Computed values

reaction HI* → H* + I* on Rh(111) precovered with 1.9 (MeCp) per nm², 1.57 nm² surface supercell by harmonic transition-state theory on rev-vdW-DF2 (remark: this method missed its lab check on clean surfaces' barriers; any barrier to entering the layer is left out; the saddle is mainly another motion than the bond's breaking) → log10 of the reactive sticking coefficient at 300 °C, neglecting site blocking by the layer 0.0
reaction Ru(Me-amd)2(CO)2* → Ru(Me-amd)2(CO)* + CO* on Ru(0001) precovered with 4.4 C2H5 per nm², 1.59 nm² cell, Me-amd: N,N'-dimethylacetamidinate by harmonic transition-state theory on rev-vdW-DF2 (remark: this method missed its lab check on clean surfaces' barriers; the barrier may be too high, as the path starts above the reactants' lowest state; the layer rearranges into a higher form than its reference, and a lower one may exist; the search may have missed a lower arrangement of the layer; may be too fast, as any rise to the separated fragments isn't counted) → log10 of the reactive sticking coefficient at 300 °C, neglecting site blocking by the layer -0.7